Computed values

## amorphous In-Ga-Zn-O (In:Ga:Zn = 10:1:1), In atom (bonded to 5 O; to 6 O without the defect; 3.95 Å from the defect) at interstitial H (charge +1; as a hydroxyl; nearest metals Ga at 2.4 Å, In at 2.6 Å, In at 2.8 Å, In at 2.9 Å and Zn at 3.2 Å)
HSE06 on r2SCAN geometries results
remark: such values missed their lab check, which had only other elements; a learned potential made the glass; includes a lasting rearrangement of the glass
¹¹⁵In C_Q: 164 MHz

## NiCl2* decomposition to NiCl* + Cl* over Al/Ni-terminated NiAl(110) with 22.4 atoms/nm² of predeposited nickel, surface cell area 0.94 nm²
rev-vdW-DF2 results
remark: this method missed its lab check on clean surfaces' barriers; the surface itself rearranges; the layer rearranges into a higher form than its reference, and a lower one may exist; an adsorbed state may be short-lived; the layer rearranges into a lower form than its reference; the saddle has no imaginary mode on a rigid slab; the program warned about an electronic state; the saddle is mainly another motion than the bond's breaking
reverse E_a relative to isolated adsorbed products: 0.34 eV

## the gas-phase ligand exchange Sn(CH3)4 + SiH2Cl2 → Sn(CH3)3Cl + SiH2ClCH3
transition-state theory with Eckart tunneling on PW6B95-D3(BJ)//ωB97X-D3(BJ) results
remark: not checked against measurements; part of the path wasn't followed, so the barrier may be higher
common logarithm of the high-pressure limiting rate coefficient in cm³ molecule⁻¹ s⁻¹ at 100 °C: -34.8
common logarithm of the high-pressure limiting rate coefficient in cm³ molecule⁻¹ s⁻¹ at 200 °C: -30.6
common logarithm of the high-pressure limiting rate coefficient in cm³ molecule⁻¹ s⁻¹ at 300 °C: -27.8
common logarithm of the high-pressure limiting rate coefficient in cm³ molecule⁻¹ s⁻¹ at 400 °C: -25.8

## In-Ga-O in the amorphous phase (In:Ga at. ratio 3:1), O atom (neighbours Ga at 1.81 Å (which has 4 O), In at 2.19 Å (5 O), In at 2.37 Å (7 O); 2.48 Å from the defect) at an O vacancy holding two H (charge 0; as two H on metals; the missing O was bonded to 2 In and 2 Ga; nearest metals Ga at 1.8 Å, In at 2.3 Å, Ga at 2.5 Å, In at 2.6 Å and Ga at 3.5 Å)
r2SCAN ΔSCF results
remark: not checked against measurements; a learned potential made the glass
core-electron binding energy shift ΔCEBE of O 1s from the O mean in the defect-free film: -0.57 eV

## dissociation of adsorbed AlH(CH3)Cl into Al(CH3)Cl* and H* on Al-terminated Ni2Al3(10-11)
harmonic transition-state theory on rev-vdW-DF2 results
remark: this method missed its lab check on barriers
log10 of the forward rate coefficient in s⁻¹ at 200 °C: 8.5
log10 of the forward rate coefficient in s⁻¹ at 300 °C: 9.3
log10 of the forward rate coefficient in s⁻¹ at 400 °C: 9.9
log10 of the site-normalized backward rate constant in s⁻¹ at unit coverages, 300 °C: 10.9
log10 of the reactive sticking coefficient at 300 °C: 0.0

## β-Si3N4(0001) with NH2 and NH coverages of 6.0 and 6.0 nm⁻², band of the antisymmetric N-H stretch of NH2 bonded to Si (one mode per cell) at the reacting site after the step N-H* + Hf(NEtMe)4 → N-Hf(NEtMe)3* + HNEtMe, cell area 1.5 nm²
PBEsol results
remark: not checked against measurements; the product may have lower forms
surface-normal component of the infrared intensity per cell: 0.3 km/mol

## an extra Co atom in organosilicate glass (SiCOH) with one methyl group to three Si, charge -1, mean over cells' lowest sites
r²SCAN results
remark: the glass is a bond-switching model
Bader partial charge of cobalt: 0.34 e
total magnetisation: 2 μB

## N dangling bond plus added H (two Si back-bonds) near the Si3N4/Al0.25Ga0.75N polar-face interfaces, 5.3 Å on the a-Si3N4 side of interface 1, Al0.25Ga0.75N(0001) metal face
HSE06 results
remark: one site in one model; a lower structure may be missing; not checked against measurements
E_b,H (positive if bound) w.r.t. interstitial H 5.7 Å into amorphous Si3N4 at E_F = Al0.25Ga0.75N mid-gap: 1.80 eV

## wurtzite ZnO in P63mc, As on O's site, net spin 0 μB at charge +3 and 1 μB at charge +2
HSE06 results
remark: it has rearranged away from the named sites; the same atoms are lower as another defect; a lower electronic state was found; one charge is never the lowest (negative U); from an extrapolated curve; such values missed their lab check
relaxation energy in charge state +2, from the equilibrium geometry of charge state +3: 1.88 eV

## TiN(111) slab capped by a complete O plane in place of the next N plane, with one O–H bond per three capping O atoms, surface Ti atom (bonded to 3 O and H, and to Cl of the adsorbate; 0.6 Å above the adsorbate-free surface's top heavy atom) beside intact adsorbed TaCl5, areal coverage of 1.08 per square nanometer
r2SCAN ΔSCF on r2SCAN+rVV10 geometries results
remark: its lab check passed, but had no case like this; an idealized termination; a bond of the surface opens
titanium 2p3/2 core-electron binding energy shift (ΔCEBE) from the same level in the substrate: 1.15 eV
ΔBE_initial(Ti 2p3/2) vs. substrate peak: 1.28 eV
final-state (screening) contribution to the Ti 2p3/2 binding energy shift from the substrate line: -0.13 eV

## hydrogen-containing amorphous carbon (36 at.% H, cell formula C96H54), reaction C-C + HBr → C-Br + H-C of one molecule with one C-C bond, lowest-lying among such bonds considered
r2SCAN+rVV10 results
remark: this method missed its lab check on reaction energies; the glass is a bond-switching model; the search may have missed a lower form
energy of reaction from the separated gas molecule and glass, negative when energetically favored: -1.05 eV

## V_O defect in amorphous In-Ga-Zn oxide, In/Ga/Zn = 2/1/1
r²SCAN results
remark: a learned potential made the glass; not checked against measurements
standard deviation over samples of the barrier to long-range migration out of the deepest site, charge state +2: 0.18 eV